compound  space group  case  theory  remark  result
beta-Ga₂O₃  -  pair made of a C dopant on an O site and H at an interstitial site (C_O–Hᵢ), charge +1, on the O site with 3 Ga at 1.84 to 1.94 Å, atom: Ga with 5 O at 1.95 to 2.23 Å and 1 C at 1.98 Å, 2.0 Å from the defect  HSE06 ΔSCF on r²SCAN geometries  such values missed their lab check, which had only other elements  gallium 2p core-electron binding energy minus its value at the same site in the defect-free lattice -0.20 eV; Ga 2p binding energy minus its site-averaged value in the defect-free lattice -0.24 eV
a-InGaZnO₄ obtained at a quenching rate of 270 K ps⁻¹  -  Ga atom (with a share of the trapped electrons; neighbours O at 1.84, 1.84 and 1.86 Å; nearest metal In at 2.57 Å; 3.54 Å from the defect) at interstitial H (charge -1; as a hydroxyl; nearest metals Zn at 2.6 Å, Zn at 2.7 Å, Zn at 2.8 Å, In at 2.9 Å and In at 3.3 Å)  LAK ΔSCF on r²SCAN geometries  not checked against measurements; a learned potential made the glass; metals trap two of the electrons, and in HSE06 such forms are almost never as stable as charge +1; includes a lasting rearrangement of the glass; without the cell's charged background, about 0.2 eV higher per unit of positive charge  Ga 2p BE shift vs. mean Ga BE of the defect-free film -0.83 eV
a-Ga-Zn-O (cation ratio Ga:Zn = 1:1)  -  Ga atom (with a share of the trapped electrons; neighbours O at 1.82, 1.90 and 1.90 Å; nearest metal Ga at 2.36 Å; 1.72 Å from the defect) at an O vacancy (charge 0; the missing O was bonded to 3 Ga; nearest metals Ga at 1.5 Å, Ga at 1.7 Å, Ga at 2.7 Å, Zn at 3.1 Å and Zn at 3.2 Å)  LAK ΔSCF on r²SCAN geometries  not checked against measurements; a learned potential made the glass  Ga 2p BE shift vs. mean Ga BE of the defect-free film -0.64 eV
amorphous In-Ga-Zn oxide (In:Ga:Zn = 3:1:1)  -  random atom, defect-free  r²SCAN ΔSCF  not checked against measurements; a learned potential made the glass  mean shift in Ga 2p core-electron binding energy (ΔCEBE) across 8 sites, measured from the gallium average in the defect-free film -0.01 eV; ΔBE(Ga 2p) relative to the Ga mean in the defect-free film (min of 8 sites) -0.25 eV; Ga 2p core-level shift (CLS) from the mean Ga 2p BE of the defect-free film, maximum across 8 sites 0.49 eV; 1-standard-deviation spread of the Ga 2p XPS chemical shift over 8 sites 0.24 eV; Ga 2p core-level shift (CLS) averaged over the 4 sites with 4 O as bonded neighbours and referenced to the mean Ga binding energy in the defect-free film 0.04 eV; Ga 2p core-level shift (CLS) averaged over the 4 sites with 5 O as bonded neighbours and referenced to the mean Ga binding energy in the defect-free film -0.07 eV
amorphous indium gallium zinc oxide with an atomic ratio of In:Ga:Zn = 4:2:3  -  Ga atom (neighbours O at 1.82, 1.83, 1.91 and 1.99 Å; nearest metal Zn at 2.89 Å; 2.32 Å from the defect) at an O vacancy (charge +2; the missing O was bonded to 2 In, 1 Ga and 1 Zn; nearest metals In at 2.0 Å, Zn at 2.3 Å, Ga at 2.3 Å, In at 2.7 Å and In at 3.4 Å)  HSE06 ΔSCF on r²SCAN geometries  not checked against measurements; a learned potential made the glass; the structure isn't a minimum in HSE06; without the cell's charged background, about 0.2 eV higher per unit of positive charge  Ga 2p BE shift vs. mean Ga BE of the defect-free film 0.50 eV
amorphous In-Ga oxide (In:Ga = 1:5)  -  Ga atom (neighbours O at 1.87, 1.92, 1.98 and 2.00 Å; H at 1.68 Å; nearest metal Ga at 2.95 Å; 1.68 Å from the defect) at an O vacancy holding two H (charge 0; as two H on metals; the missing O was bonded to 1 In and 3 Ga; nearest metals Ga at 2.1 Å, Ga at 2.1 Å, In at 2.3 Å, Ga at 2.8 Å and In at 3.5 Å)  HSE06 ΔSCF on r²SCAN geometries  not checked against measurements; a learned potential made the glass  Ga 2p BE shift vs. mean Ga BE of the defect-free film -0.35 eV
α-Al2O3  R-3c  Ga on Al's site next to a vacancy of Al, charge -3, atom: Ga with 6 O at 1.80 to 2.18 Å, part of the defect  r²SCAN ΔSCF  such values missed their lab check, which had only other elements  Ga 2p core-level binding energy shift relative to substitutional Ga on the Al site in charge state 0 -1.12 eV; initial-state contribution to the Ga 2p core-level shift relative to substitutional Ga on the Al site in charge state 0 -1.14 eV; core-hole screening contribution to the Ga 2p binding-energy shift with respect to substitutional Ga_Al with charge 0 0.02 eV
a-In-Ga-O (cation ratio In:Ga = 1:2)  -  Ga atom (neighbours O at 1.81, 1.84, 1.93 and 2.15 Å; H at 1.72 Å; nearest metal Ga at 2.80 Å; 1.72 Å from the defect) at an O vacancy holding two H (charge +2; as one H on metal and a hydroxyl; the missing O was bonded to 4 Ga; nearest metals Ga at 1.8 Å, Ga at 2.0 Å, Ga at 2.2 Å, Ga at 2.2 Å and Ga at 3.3 Å)  r²SCAN ΔSCF  not checked against measurements; a learned potential made the glass; without the cell's charged background, about 0.2 eV higher per unit of positive charge  Ga 2p BE shift vs. mean Ga BE of the defect-free film 0.04 eV
zinc-blende GaAs  F-43m  vacancy of As next to interstitial H, charge 0, atom: Ga with 3 As at 2.49 to 2.69 Å and 1 Ga at 2.79 Å, 2.0 Å from the defect  r²SCAN ΔSCF  such values missed their lab check, which had only other elements; one k-point can split like atoms by about 0.3 eV  Ga 2p core-electron binding energy shift (ΔCEBE) relative to the pristine lattice -0.22 eV; initial-state contribution to the Ga 2p core-level shift relative to the perfect crystal -0.11 eV; final-state term of the Ga 2p CLS (referenced to the defect-free bulk) -0.11 eV
amorphous indium gallium zinc oxide with an atomic ratio of In:Ga:Zn = 2:1:2  -  random atom, undefected  HSE06 ΔSCF on r²SCAN geometries  not checked against measurements; a learned potential made the glass  mean shift in Ga 2p core-electron binding energy (ΔCEBE) across 8 sites, measured from the gallium average in the defect-free film -0.05 eV; ΔBE(Ga 2p) relative to the Ga mean in the defect-free film (min of 8 sites) -0.30 eV; Ga 2p core-level shift (CLS) from the mean Ga 2p BE of the defect-free film, maximum across 8 sites 0.30 eV; 1-standard-deviation spread of the Ga 2p XPS chemical shift over 8 sites 0.20 eV; mean shift in In 3d core-electron binding energy (ΔCEBE) across 8 sites, measured from the indium average in the defect-free film -0.05 eV; ΔBE(In 3d) relative to the In mean in the defect-free film (min of 8 sites) -0.40 eV
amorphous indium gallium zinc oxide with an atomic ratio of In:Ga:Zn = 1:3:2  -  Ga atom (neighbours O at 1.84, 1.85 and 1.90 Å; H at 1.53 Å; nearest metal Ga at 2.83 Å; 1.53 Å from the defect) at an O vacancy holding one H (charge -1; as H on metal; the missing O was bonded to 3 Ga; nearest metals Ga at 1.6 Å, Ga at 1.8 Å, Ga at 2.1 Å, Ga at 3.4 Å and Ga at 3.6 Å)  HSE06 ΔSCF on r²SCAN geometries  not checked against measurements; a learned potential made the glass; metals trap two of the electrons, and in HSE06 such forms are almost never as stable as charge +1; without the cell's charged background, about 0.2 eV higher per unit of positive charge  Ga 2p BE shift vs. mean Ga BE of the defect-free film -0.52 eV
alpha-quartz SiO₂  P3₂21, trigonal  pair made of a Ga dopant on a Si site and a S dopant on an O site (GaSi–SO), charge -1, atom: Ga with 3 O at 1.80 to 1.82 Å and 1 S at 2.20 Å, part of the defect  PBEsol ΔSCF on r²SCAN geometries  such values missed their lab check, which had only other elements  Ga 2p core-level binding energy shift relative to substitutional Ga on the Si site in charge state -1 0.00 eV
CuAu-type In₀.₅Ga₀.₅As  -  vacancy on the Ga sublattice (VGa), In and Ga in alternate (001) planes (the real alloy is mostly random), charge -3, atom: Ga with 4 As at 2.42 to 2.52 Å, 4.1 Å from the defect  r²SCAN ΔSCF  such values missed their lab check, which had only other elements; one k-point can split like atoms by about 0.3 eV  Ga 2p core-electron binding energy shift (ΔCEBE) relative to the pristine lattice -0.80 eV; initial-state contribution to the Ga 2p core-level shift relative to the perfect crystal -0.79 eV; final-state term of the Ga 2p CLS (referenced to the defect-free bulk) -0.01 eV
amorphous indium gallium zinc oxide with an atomic ratio of In:Ga:Zn = 5:1:6  -  Ga atom (with a share of the trapped electrons; neighbours O at 1.82, 1.91, 2.02 and 2.03 Å; nearest metal In at 2.85 Å; 1.67 Å from the defect) at an O vacancy (charge 0; the missing O was bonded to 1 In, 1 Ga and 2 Zn; nearest metals Ga at 1.7 Å, In at 1.8 Å, Zn at 1.9 Å, Zn at 2.8 Å and Zn at 2.9 Å)  HSE06 ΔSCF on r²SCAN geometries  not checked against measurements; a learned potential made the glass  Ga 2p BE shift vs. mean Ga BE of the defect-free film -0.41 eV
a-Ga-Zn-O (cation ratio Ga:Zn = 2:1)  -  Ga atom (with a share of the trapped electrons; neighbours O at 1.84, 1.89 and 2.01 Å; nearest metal Ga at 2.42 Å; 2.49 Å from the defect) at an O vacancy holding one H (charge -1; as H on metal; the missing O was bonded to 3 Ga; nearest metals Ga at 1.8 Å, Ga at 2.4 Å, Ga at 2.5 Å, Ga at 2.6 Å and Zn at 3.0 Å)  HSE06 ΔSCF on r²SCAN geometries  not checked against measurements; a learned potential made the glass; metals trap two of the electrons, and in HSE06 such forms are almost never as stable as charge +1; without the cell's charged background, about 0.2 eV higher per unit of positive charge  Ga 2p BE shift vs. mean Ga BE of the defect-free film -0.58 eV
ordered Hf₀.₅Zr₀.₅O₂  Pc, monoclinic  pair made of a F dopant on an O site and a Ga dopant on a Hf site (FO–GaHf), polar orthorhombic phase, Hf and Zr in alternate (001) planes, charge 0, on the O site with 2 Hf at 2.04 to 2.13 Å and 1 Zr at 2.17 Å, atom: Ga with 6 O at 1.91 to 2.44 Å and 1 F at 2.42 Å, part of the defect  r²SCAN ΔSCF  such values missed their lab check, which had only other elements  Ga 2p core-level binding energy shift relative to substitutional Ga on the Hf site in charge state -1 0.31 eV; initial-state contribution to the Ga 2p core-level shift relative to substitutional Ga on the Hf site in charge state -1 0.29 eV; core-hole screening contribution to the Ga 2p binding-energy shift with respect to substitutional Ga_Hf with charge -1 0.02 eV
amorphous Ga-Zn oxide (Ga:Zn = 5:1)  -  Ga atom (neighbours O at 1.84, 1.84 and 1.88 Å; H at 1.55 Å; nearest metal Zn at 3.01 Å; 1.55 Å from the defect) at an O vacancy holding one H (charge -1; as H on metal; the missing O was bonded to 2 Ga and 2 Zn; nearest metals Ga at 1.4 Å, Ga at 1.7 Å, Ga at 2.1 Å, Ga at 3.0 Å and Ga at 3.6 Å)  HSE06 ΔSCF on r²SCAN geometries  not checked against measurements; a learned potential made the glass; metals trap two of the electrons, and in HSE06 such forms are almost never as stable as charge +1; without the cell's charged background, about 0.2 eV higher per unit of positive charge  Ga 2p BE shift vs. mean Ga BE of the defect-free film -0.34 eV
HfO₂ on (0001)-oriented GaN  -  Ga atom (bonded to 1 O at 1.89 Å and 3 N at 1.94 to 1.97 Å; 0.8 Å into the GaN from the interface at the Ga face (0001) of GaN) in a stack  PBEsol ΔSCF on HSE06 geometries  atoms' shifts narrowly missed their lab check; one small model of the interface  ΔBE(Ga 2p) vs. the GaN interior mean 0.17 eV; Ga 2p core-level shift in the initial-state approximation, referenced to the mean line inside the GaN 0.00 eV; final-state contribution to the Ga 2p core-level shift relative to the mean line inside the GaN 0.17 eV
amorphous indium gallium zinc oxide with an atomic ratio of In:Ga:Zn = 1:3:6  -  Ga atom (with a share of the trapped electrons; neighbours O at 1.82, 1.90 and 1.91 Å; nearest metal Ga at 2.35 Å; 6.42 Å from the defect) at interstitial H (charge -1; as a hydroxyl; nearest metals Zn at 2.3 Å, Zn at 2.4 Å, Ga at 2.4 Å, Zn at 2.7 Å and Zn at 2.9 Å)  r²SCAN ΔSCF  not checked against measurements; a learned potential made the glass; metals trap two of the electrons, and in HSE06 such forms are almost never as stable as charge +1; without the cell's charged background, about 0.2 eV higher per unit of positive charge  Ga 2p BE shift vs. mean Ga BE of the defect-free film -0.34 eV
amorphous In-Ga-Zn oxide (In:Ga:Zn = 1:1:2)  -  Ga atom (with a share of the trapped electrons; neighbours O at 1.91, 1.91 and 2.02 Å; nearest metal In at 2.86 Å; 1.4 Å from the defect) at an O vacancy (charge 0; the missing O was bonded to 1 In, 1 Ga and 1 Zn; nearest metals Ga at 1.4 Å, In at 1.8 Å, Zn at 2.4 Å, Zn at 3.2 Å and Zn at 3.3 Å)  r²SCAN ΔSCF  not checked against measurements; a learned potential made the glass  Ga 2p BE shift vs. mean Ga BE of the defect-free film -0.46 eV